DFT results

[r²SCAN+SOC] Be8HfTi3 [Fmmm]: E_form = -0.16 eV per atom